SrAs (space group P6̄2m, no. 189), (112̄0) slab, Sr-terminated, with 2 Sr and 6 As beneath, from the bulk band edges
functional: r2SCAN+rVV10
ionization potential: 1.9 eV

NaBeB3O6 (space group Pna21), (110) surface, ending in O over Na, from the bulk band edges
functional: DFT-HSE06
ionization potential: 8.7 eV

Ba₅CrN₅ (space group C2/m, no. 12), (110) slab, N-terminated, with Ba and Ba beneath, from the bulk band edges
functional: DFT-HSE06
ionization potential: 2.3 eV

Mg₂Zn₃SeS₄ (space group I4̄m2, no. 119), (001) slab, terminated by half a plane of Zn, with S, Zn, S and Mg beneath, from the bulk band edges
functional: DFT-HSE06
ionization potential: 6.6 eV

Al2S3 (space group R-3c), (10-11) surface, ending in S over Al, S and Al, from the bulk band edges
functional: DFT-HSE06
ionization potential: 7.6 eV

Tl₂MnF₅·H₂O (space group Cmcm, no. 63), (010) slab, terminated by 2 F, with 2 Tl beneath, from the bulk band edges
functional: r2SCAN+U+rVV10
ionization potential: 6.3 eV

zinc-blende copper monochloride (space group F4̄3m, no. 216), (110) slab, terminated by half a plane of CuCl, with CuCl beneath, from the bulk band edges
functional: DFT-HSE06
ionization potential: 6.2 eV

Li2U3O7(PO4)2 (space group I41/amd), (001) surface, ending in UO2 over 2 O, from the bulk band edges
functional: DFT-r2SCAN
ionization potential: 7.0 eV

BaGd₂PdO₅ (space group P4/mbm, no. 127), (001) slab, terminated by half a plane of O, with BaPd beneath, from the bulk band edges
functional: DFT-r2SCAN
ionization potential: 5.6 eV

AgAlSeS (space group I2₁2₁2₁, no. 24), (011) slab, Ag-terminated, with Se beneath, from the bulk band edges
functional: DFT-HSE06
ionization potential: 6.3 eV

huntite-type neodymium iron borate, (011̄2) slab, terminated by half a plane of O, with FeB, half a plane of O and O beneath, from the bulk band edges
functional: DFT-HSE06
remark: 4f levels left out
ionization potential: 7.5 eV

KBe₂B₃O₇ (space group C2/c, no. 15), (001) slab, O-terminated, with Be beneath, from the bulk band edges
functional: DFT-HSE06
ionization potential: 8.0 eV

Bi6MgNb3O18 (space group P1), (100) surface, ending in O over O, Bi and MgO2, from the bulk band edges
functional: DFT-r2SCAN
ionization potential: 6.4 eV

Sr₂Fe₂OSe₂F₂ (space group I4/mmm, no. 139), (103) slab, terminated by half a plane of FeO, with Se beneath, from the bulk band edges
functional: DFT-r2SCAN
ionization potential: 4.1 eV

Cs3NiF7 (space group P4/mbm), (110) surface, ending in half a plane of Cs2F2 over Cs, from the bulk band edges
functional: r2SCAN+U
ionization potential: 6.0 eV

layered perovskite RbLaNb₂O₇ (space group Imma, no. 74), (010) slab, terminated by half a plane of Rb, with O beneath, from the bulk band edges
functional: DFT-HSE06
ionization potential: 5.5 eV

La2SnO5 (space group Pnma), (100) surface, ending in 2 O over LaSnO, from the bulk band edges
functional: DFT-r2SCAN
ionization potential: 5.3 eV

Tl2Pb(SeO4)2 (space group R-3m), (11-20) surface, ending in 2 O over Tl2PbSe2O4, from the bulk band edges
functional: r2SCAN+rVV10
ionization potential: 7.2 eV

KZn(HPO4)(H2PO4)·H2O (space group P-1), (100) surface, ending in H over O (out of HO2), HO (out of HO2) and HO, from the bulk band edges
functional: DFT-HSE06
ionization potential: 8.9 eV

alpha-trimagnesium dibismuthide (space group P3̄m1, no. 164), (011̄1) slab, Bi-terminated, with Mg beneath, from the bulk band edges
functional: DFT-HSE06
ionization potential: 4.7 eV

Ba₅Ru₂O₁₀ (space group P6₃/mmc, no. 194), (101̄0) slab, terminated by half a plane of Ba₄O₂, with 2 O beneath, from the bulk band edges
functional: DFT-HSE06
ionization potential: 4.0 eV

Ba₃YScS₆ (space group R3̄c, no. 167), (112̄0) slab, terminated by 2 Ba, with 2 S beneath, from the bulk band edges
functional: r2SCAN+rVV10
ionization potential: 4.3 eV

Rb₂GeB₄O₉ (space group P2₁, no. 4), (100) slab, terminated by O (out of BO), with B, O, O, BO, O, 2 O, BO, B (out of BO) and Rb₃Ge₂O₂ beneath, from the bulk band edges
functional: DFT-HSE06
ionization potential: 7.4 eV

spinel MnSc₂Se₄, (100) slab, terminated by half a plane of Mn, with Sc₂Se₄ beneath, from the bulk band edges
functional: DFT-HSE06
ionization potential: 6.0 eV

AgFeS2 (space group I-42d), (101) surface, ending in S over Fe, from the bulk band edges
functional: DFT-r2SCAN
ionization potential: 6.3 eV

Sr₆YFe(BO₃)₆ (space group R3̄, no. 148), (112̄0) slab, SrO-terminated, with Sr beneath, from the bulk band edges
functional: DFT-HSE06
ionization potential: 5.0 eV

Nd7S6Cl9 (space group P2/c), (311) surface, ending in Cl over Cl, Cl and S2Cl2, from the bulk band edges
functional: r2SCAN+rVV10
remark: 4f levels left out
ionization potential: 6.2 eV

erbium oxide hydroxide (space group P2₁/m, no. 11), (001) slab, O-terminated, with H beneath, from the bulk band edges
functional: DFT-r2SCAN
remark: 4f levels left out
ionization potential: 4.8 eV

alpha-Ba₂ZrF₈, (100) slab, Ba-terminated, with 2 F beneath, from the bulk band edges
functional: DFT-r2SCAN
ionization potential: 7.8 eV

BaSr2O3 (space group Immm), (001) surface, ending in half a plane of BaO over Sr, from the bulk band edges
functional: DFT-r2SCAN
ionization potential: 3.3 eV

Ba₅Cd₂Sb₄O₂ (space group C2/m, no. 12), (001) slab, Ba-terminated, with O beneath, from the bulk band edges
functional: r2SCAN+rVV10
ionization potential: 2.1 eV

TlAlI₄ (space group P2₁/c, no. 14), (100) slab, terminated by 2 I, with Tl beneath, from the bulk band edges
functional: r2SCAN+rVV10
ionization potential: 6.5 eV